TASK predicts that O-vacancy defect near the interface of an amorphous Al<sub>2</sub>O<sub>3</sub> film on amorphous SiO<sub>2</sub> (within non-crystalline Al<sub>2</sub>O<sub>3</sub>, 2.6 Å from interface no. 1) (remark: one site in one model; a metastable level in HSE06; includes a wider rearrangement of the stack; the same calculation in HSE06 missed its lab check) has an E(-1/-2) − E<sub>V</sub>, with E<sub>V</sub> of amorphous Al<sub>2</sub>O<sub>3</sub> of 4.51 eV.